gold pentafluoride (space group C2/c) by r2SCAN+rVV10 → shortest Au–F distance 1.89 Å
Nb₅Mo₄Pt (space group P4/mmm) by r2SCAN → shortest Nb–Mo distance 2.74 Å, shortest Nb–Pt distance 2.82 Å